Within r2SCAN+rVV10, CsCe(BO₃)F₂ [P1̄] is found to have a magnetic moment per atom of 0.00 μB per atom.
Mo₅O₁₄F₂ [Cm] was studied in r2SCAN+rVV10, where its magnetic moment per atom equals 0.00 μB per atom.
barium diiodide [P3̄m1] was studied in r2SCAN, where its magnetic moment per atom equals 0.00 μB per atom.
Zn₃Sn₃P₄ [P1̄] was studied in r2SCAN+rVV10, where its magnetic moment per atom equals 0.00 μB per atom.